We ran r2SCAN+rVV10 on the band of the bend of SiH bonded to B, two Si and Sn (2 modes per cell) at the reacting site after the step BH3(g) → BH2* + H* (at the two atoms of one dimer (bare Si and bare Sn)) on silicon (001) (clean, 2x1 reconstruction) (A_cell = 2.4 nm²) (remark: the product may have lower forms) and found that its harmonic wavenumber of the band's lowest mode is 581 cm-1 and its harmonic wavenumber of the band's highest mode is 614 cm-1. When Ge–N bond scission by HCl(aq) in the GeF3-NHGe(OH)3 cluster model of an oxidized Ge nitride surface (1 M pre-complexed etchant, +3 explicit H2O, associative route) is calculated with LC-ωPBE-D3(BJ)/SMD//B3LYP-D4 (remark: this method missed its lab check; no saddle was found, so a constrained structure stands in for it), the Gibbs energy of the fifth transition state relative to the separated reactants (Ge-N breaks, 25 °C) is -14.2 kJ/mol. When the Rh(211) surface step N2H4(a) → NH2NH(a) + H(a) (1.7 MeCp/nm² preadsorbed) (lateral cell area: 1.78 nm²) is calculated with rev-vdW-DF2 (remark: this method missed its lab check on clean surfaces' barriers; the layer has a lower arrangement that the search missed), the activation barrier from the adsorbed reactant is 0.67 eV and the reverse activation barrier from the separately adsorbed products is 1.11 eV. When Co(CO)3(NO)(ads) → Co(CO)3(ads) + NO(ads) on CoSi(100) (Co/Si termination, Co precoverage 20.5 nm⁻²) (lateral cell area: 1.17 nm²) is calculated with rev-vdW-DF2 (remark: this method missed its lab check on clean surfaces' barriers), the energy of the transition state relative to the gas-phase reactant is -3.54 eV. When the reaction Ti(N(CH3)2)Cl2* → Ti(N(CH3)2)Cl* + Cl* on Si/Ti-terminated Ti5Si3(0001) is calculated with RPBE//rev-vdW-DF2 (remark: the program warned about an electronic state), the activation barrier from the adsorbed reactant is 0.53 eV. When ZrCl4* + AlH2* → AlH2Cl* + ZrCl3* over Al-terminated ZrAl3(110) in the D0_23 structure is calculated with harmonic transition-state theory on r2SCAN+rVV10//rev-vdW-DF2 (remark: the same calculation in rev-vdW-DF2 missed its lab check on barriers), the log10 of the forward rate constant in s⁻¹ (200 °C, per site at unit coverages) is 7.3, the log10 of the forward rate constant in s⁻¹ (300 °C, per site at unit coverages) is 8.2, the log10 of the forward rate constant in s⁻¹ (400 °C, per site at unit coverages) is 8.9 and the log10 of the backward rate constant in s⁻¹ (300 °C, per site at unit coverages) is 11.0. When a Ga atom (with a share of the trapped electrons; neighbours O at 1.90 and 1.95 Å; H at 1.68 Å; nearest metal Ga at 2.47 Å; 1.2 Å from the defect) at an O vacancy with one H 2.4 Å away (charge -1; as H on metal; the missing O was bonded to 4 Ga; the metals nearest to the vacant site are Ga at 1.2 Å, Ga at 1.5 Å, Ga at 3.2 Å, Ga at 3.4 Å and Ga at 3.4 Å) in amorphous Ga2O3 (a-Ga2O3) is calculated with HSE06 ΔSCF on r2SCAN geometries (remark: not checked against measurements; a learned potential made the glass; metals trap two of the electrons; without the cell's charged background, about 0.2 eV higher per unit of positive charge), the core-level Ga 2p binding-energy shift (relative to its element's mean in the defect-free film) is -0.02 eV. We ran HSE06-D3(BJ)//r2SCAN+rVV10 on the reaction O-H* + O-Ga(OH)2* → (O)2Ga(OH)* + H2O (condensation; following O-H* + GaMe3 → O-GaMe2* + CH4 and then O-GaMe2* + H2O → O-GaMe(OH)* + CH4 and then O-GaMe(OH)* + H2O → O-Ga(OH)2* + CH4; the grafted Ga is bonded to one O and one OH of the surface) on hydroxylated α-Al2O3(0001), with 15.3 bridging OH per nm² (lateral cell size 1.37 nm²) (remark: not checked against measurements) and found that its reaction energy (to the separated products) is 1.14 eV, its reaction energy (to the separated products, at the best site found) is 0.27 eV, its reaction energy (to the adsorbed products, before desorption) is 0.35 eV and its desorption energy of the gaseous product is 0.79 eV. When InSb:Si (F-43m, N_Si = 9.0×10²⁰ cm⁻³, 6.25% of Sb sites) (ordered neutral dopants, r2SCAN+rVV10 lattice parameters of the pristine host, spin-orbit coupling neglected) is calculated with r²SCAN (remark: not checked against measurements), the band velocity relative to the undoped band's (corrected for the array's band folding, at the Fermi surface) is 1, the spectral weight kept by the unfolded band (at the Fermi surface) is 97 %, the share of the band on Si (at the Fermi surface) is 3.4 % and the share of the band on the replaced atom before doping (at the Fermi surface) is 4.9 %. We ran r2SCAN+rVV10 on Eu-doped polar orthorhombic Hf0.5Zr0.5O2 (Pca2₁) with Eu on 6.25% of cation sites and charge-compensating vacancies on 1.56% of O sites (zero stress, single Hf15Zr15Eu2O63 SQS cell, homogeneous polarization switching with polar and spacer layers interchanged) and found that its mean travel of the anions relative to the cations is 0.531 Å and its effective charge of an anion over its travel is -1.96 e. When the Sb-N pair (Sb_Sn–N_O) in rutile SnO2 (charge 0, Cs symmetry, local vibrational mode: the only one) is calculated with r²SCAN (remark: its lab check passed, but had no case like this), the harmonic wavenumber is 873 cm-1, the harmonic wavenumber (¹⁵N in place of ¹⁴N at the defect's N) is 848 cm-1 and the harmonic wavenumber (¹⁸O in place of ¹⁶O at a nearby O) is 870 cm-1. We ran ωB97M-V//ωB97X-D3(BJ) on the gas-phase dissociation Hf(NMe2)3(NSi2H6)⁺ (rearranged) → Hf(NMe2)3 + NSi2H6⁺ (rearranged) (remark: not checked against measurements) and found that its dissociation energy at 0 K is 3.77 eV. When the band of the rock of CH3 bonded to Ga (2 modes per cell) at the reacting site after the step AlMe2* → AlMe* + Me* (earlier: AlMe3 monomer dissociates at its bond to Me) on bare a-InGaZnO4 (amorphous InGaZnO4) surface (A_cell = 1.2 nm²) is calculated with rev-vdW-DF2 (remark: not checked against measurements; one small patch, and a learned potential made the glass; the product may have lower forms), the infrared intensity (per cell, field normal to the surface) is 2.2 km/mol. We ran r2SCAN+rVV10 on the reaction 1/2 O2(g) → O(surface) on O-covered Ir(100) at a coverage of 10.2 O atoms/nm², starting from the clean surface (A = 1.18 nm² per surface cell) (remark: this method missed its lab check; a rebuilt layer, which a real surface needn't reach) and found that its mean reaction energy (from zero up to this coverage) is -1.91 eV and its mean reaction energy (from 6.8 per nm² up to this coverage) is -1.31 eV. We ran r2SCAN on HSE06 geometries on S on P's site next to a vacancy of Ga in zinc-blende GaP (F-43m) (charge 0, spin 1, about C3v symmetry, nucleus: Ga with 4 P at 2.36 to 2.38 Å, 2.36 Å from the atom with the most spin, mean of 6 alike) and found that its net spin on the atom (in its Voronoi cell) is 0.016 electrons. When a surface Hf atom (bonded to 5 O, and to 2 F of the adsorbate; 1.1 Å below the adsorbate-free surface's top heavy atom) beside reacted NF3 (split into N (on O) and 3 × F (on Hf)) on clean (001)-oriented monoclinic HfO2 surface (adsorbate coverage of 0.95 per nm²) is calculated with r2SCAN on r2SCAN+rVV10 geometries (remark: the surface is metastable, as it has a lower form; other products may be lower), the Bader charge of Hf (ground state) is 2.69 e and the Bader charge of Hf (with the core hole, counting its charge) is 2.85 e. We ran r2SCAN+rVV10//rev-vdW-DF2 on the reaction Ti(N(CH3)2)3(Cp)* → Ti(N(CH3)2)3* + (Cp)* on Si/Ti-terminated C54-TiSi2(131) (axes a < b < c) (remark: the same calculation in rev-vdW-DF2 missed its lab check) and found that its energy of the transition state relative to the gas-phase reactant is -1.95 eV. We ran HSE06 on O-deficient site (V_O) with 2 F added, close to the a-HfO2/a-InGaZnO4 interface (2.0 angstroms inside the InGaZnO4 (amorphous) from interface 2) (remark: one site in one model) and found that its net spin moment (charge state 0) is 0.00 μB. We ran r²SCAN on an O atom (bonded to 3 In and 1 Zn; 3.65 Å from the defect) (the higher in coupling of 2 such) at interstitial H (charge -1; as a hydroxyl; nearest metals Zn at 2.5 Å, In at 2.5 Å, Zn at 2.5 Å, In at 2.9 Å and Zn at 3.1 Å) in amorphous indium zinc oxide with an atomic In:Zn ratio of 2:1 (remark: such values missed their lab check; a learned potential made the glass; it may ionize in a larger cell; metals trap two of the electrons, and in HSE06 such forms are almost never as stable as charge +1) and found that its quadrupole coupling C_Q of ¹⁷O is 1.98 MHz and its field-gradient asymmetry η is 0.26. When an O vacancy near the interface of SiO2 on the polar faces of GaN (1.4 Å into the amorphous SiO2 from interface 2, the N face, (000-1), of GaN against SiO2) is calculated with HISS (remark: one site in one model; includes a wider rearrangement of the stack; the same calculation in HSE06 missed its lab check), the transition level above valence band of GaN (+2/0) is 2.82 eV. We ran PBEsol on r2SCAN geometries on vacancy-mediated migration of Fe in NbB2 (P6/mmm) (substitutional on the Nb site, paired with V_Nb) (remark: not checked against measurements; an upper bound; activation energies built on it missed their lab check) and found that its migration barrier (within the (001) plane) is 4.82 eV, its upper bound on the migration barrier (in all three dimensions) is 6.52 eV and its top of the highest hop in which the guest moves (above the lowest guest-vacancy pair) is 1.56 eV. We ran RPBE ΔSCF on r2SCAN+rVV10 geometries on an As atom (bonded to 3 H, and to Cu of the surface) of intact adsorbed AsH3 on clean (100) surface of copper (adsorbate coverage of 0.99 per nm²) (remark: not checked against measurements) and found that its core-level As 3d5/2 binding-energy shift (relative to As bonded to 3 H in gaseous AsH3, after adding the adsorbate-free surface's work function) is -1.77 eV. We ran HISS on the C-Mg pair (C_i–Mg_Si) in 4H-SiC (at the k site of the Si sublattice, magnetization 1 μB (charge state +1) and 0 μB (charge state 0), metastable geometry in charge state +1) (remark: from an extrapolated curve; such barriers missed their lab check, and real ones can be far lower) and found that its classical capture barrier from the configuration-coordinate curves (hole capture at charge 0) is 0.00 eV. When a Zn atom (bonded to 4 O; to 5 O without the defect; 2.50 Å from the defect) at an O vacancy (charge 0; the missing O was bonded to 1 In, 1 Ga and 2 Zn; nearest metals In at 1.5 Å, Zn at 1.8 Å, Ga at 2.0 Å, Zn at 2.5 Å and Ga at 3.6 Å) in amorphous InGaZnO_x (In/Ga/Zn molar ratio 1/3/2) is calculated with LAK on r2SCAN geometries (remark: such values missed their lab check; a learned potential made the glass), the quadrupole coupling C_Q of ⁶⁷Zn is 20.4 MHz. We ran B3LYP-D4/C-PCM on aqueous Si–O scission in a SiF3-OSi(OH)3 cluster used to model SiO2 (H2O as the attacking species, F⁻ as the assisting anion) (associative attack at 1 molar etchant, with 3 more water molecules included explicitly) (remark: this method missed its lab check; another of the molecules may react from a side branch more easily) and found that its Gibbs energy rise at 25 °C (between the two points that set ωB97M-V's barrier) is 45.7 kJ/mol. We ran LDA on ZrO2 with the monoclinic P21/c structure and dual cation substitution by Ba (3.12%) and Mo (3.12%) (σ = 0, single SQS configuration, Zr30BaMoO64) (remark: not checked against measurements) and found that its mean optical permittivity is 5.49. We ran r2SCAN ΔSCF on r2SCAN+rVV10 geometries on an F atom (bonded to La of the surface; accepting 3 H bonds from O) of reacted XeF2 (split into Xe (with no bond to the surface) and 2 × F (on La)) on hexagonal La2O3(0001) hydroxylated to 10.0 OH groups/nm² (adsorbate coverage of 0.83 per nm²) (remark: its lab check passed, but had no case like this; one of several forms of this termination; the surface is metastable, as it has a lower form; other products may be lower; a little less sure, as it converged slowly) and found that its core-level F 1s binding energy (from the vacuum level of the adsorbate-free surface, calibrated to one measured line) is 686.56 eV. When the second TS in the cleavage of the Ta-N linkage of the TaO(OH)2-NHTaO(OH)2 cluster by HCl in water, modelling the surface oxide on an Ta nitride (3 further explicit waters, etchant at 1 mol/L, its parts already together, a path on which the metal first binds the new group; at this point: Ta-N breaks and H transfer) is calculated with ωB97M-V/SMD//B3LYP-D4, the Ta-N Wiberg bond order (bond to the leaving group) is 0.04, the intrinsic atomic orbital charge on the central Ta is 1.84 e and the intrinsic atomic orbital charge on the leaving N is -0.91 e. When vacant O site near the boundary between Al2O3 and Al0.25Ga0.75N(0001) (2.7 Å into the amorphous Al2O3 from interface 1, the Ga face, (0001), of Al0.25Ga0.75N against Al2O3, total charge +2, reaction: H in the O vacancy + H on a nearby anion → the vacancy + H2) is calculated with HSE06 + transition-state theory with a kT/h prefactor (remark: one path at one site in one model; not checked against measurements), the log10 of the zero-point-corrected forward rate per second (at 125 °C) is -1.1 and the log10 of the zero-point-corrected forward rate per second (at 400 °C) is 4.8. When the first transition state in the aqueous cleavage of the Ge-O bond of Ge(OH)F2-OSiH3 (a cluster model of SiGe's oxide) by HF with H3O⁺ (3 further explicit waters, etchant at 1 mol/L, its parts already together, associative path; at this point: Ge-F forms and H transfer) is calculated with B3LYP-D4/C-PCM, the Ge-O distance (bond to the leaving group) is 1.728 Å, the magnitude of the imaginary frequency is 64 cm-1, the Ge-F distance (forming bond) is 2.682 Å and the angle between the forming bond and the bond to the leaving group is 77 degrees. We ran r2SCAN+rVV10 on the band of the O-H stretch of weakly hydrogen-bonded OH bonded to Si (2 modes per cell) at the reacting site before the step O-HfCl3* + HCOOH → O-HfCl2(O2CH)* + HCl (earlier: HfCl4 binds at O-H and loses Cl as HCl) on OH-terminated α-cristobalite SiO2(101) with 4.9 single Si-OH groups per nm² (A_cell = 1.6 nm²) (remark: not checked against measurements) and found that its infrared intensity (per cell, field normal to the surface) is 82 km/mol. We ran r2SCAN with a full core hole on an O atom (neighbours In at 2.15 Å (which has 5 O), In at 2.16 Å (5 O), In at 2.27 Å (4 O), In at 2.33 Å (6 O); 2.94 Å from the defect) at an O vacancy (charge 0; the missing O was bonded to 3 In; nearest metals In at 1.9 Å, In at 2.0 Å, In at 2.3 Å, In at 2.5 Å and In at 3.4 Å) in amorphous In2O3 (a-In2O3) (spectrum broadened by 1 eV, photon energies calibrated using the experimental ZnO peak) (remark: such values missed their lab check; a learned potential made the glass; it may ionize in a larger cell; includes a lasting rearrangement of the glass) and found that its onset of the O K-edge absorption (where the cross-section reaches 0.25 Mb) is 531.35 eV, its centroid of the O K-edge absorption (over 528 to 548 eV) is 537.96 eV, its peak energy of the O K-edge absorption (1st of 3 peaks) is 533.2 eV, its peak energy of the O K-edge absorption (2nd of 3 peaks) is 535.9 eV and its peak energy of the O K-edge absorption (3rd of 3 peaks) is 538.5 eV.